## CH₄/GaN(101̄0)-(OH,H) with one OH on every top Ga and one H on every top N, coverage 1.01 per nm², intact
ωB97M-V//r2SCAN+rVV10 results
remark: not checked against measurements
adsorption energy E_ads (negative = exothermic): -0.20 eV